Calculated properties

1. silicon substituting for aluminum near the interface of amorphous Al2O3 on amorphous SiO2, distance to interface 2 = 4.9 Å, in a-Al2O3, O coordination number 5: HSE (remark: one site in one model; shallow levels aren't counted; includes a wider rearrangement of the stack) stable charge with the Fermi level at the VBM of amorphous Al2O3 3 e, stable charge with the Fermi level at the CBM of amorphous Al2O3 -1 e